Simulation summary

HISS predicts that the (11-20) surface of TaMo2CN2 (space group P-6m2) (8.7 Å film) (remark: doubtful: it includes the strain energy of another functional's geometry) has a surface energy of 3.34 J/m².